bare TiN(100) compared with a-Si₃N₄ terminated by 4.3 NH₂ and 4.3 NH groups per nm², initial uptake of tricarbonyl(trimethylenemethane)ruthenium after the inhibitor butanal (100 Pa; a full layer wherever it stays), precursor partial pressure 10 Pa; transition-state theory on optB88-vdW//r2SCAN+rVV10 (no better than guessing on published processes) (remark: r2SCAN+rVV10 missed its lab check on sticking probabilities; first steps on ideal surfaces, not a film's selectivity; one patch of a glass that a learned potential made; the limits are for a further step that takes 1 s or no time; the slab has a lower form; this approach missed its lab check on selectivity; uptake on TiN(100) is rough); lower limit of the base-10 logarithm of the rate of uptake on TiN(100) relative to that on Si₃N₄ at 150 °C: -21.1; lower limit of the base-10 logarithm of the rate of uptake on TiN(100) relative to that on Si₃N₄ at 250 °C: -18.1; lower limit of the base-10 logarithm of the rate of uptake on TiN(100) relative to that on Si₃N₄ at 350 °C: -17.2; upper limit of the common logarithm of the ratio of the uptake rate on the (100) surface of TiN to that on Si₃N₄ at 150 °C: -16.2; upper limit of the common logarithm of the ratio of the uptake rate on the (100) surface of TiN to that on Si₃N₄ at 250 °C: -12.7; upper limit of the common logarithm of the ratio of the uptake rate on the (100) surface of TiN to that on Si₃N₄ at 350 °C: -10.5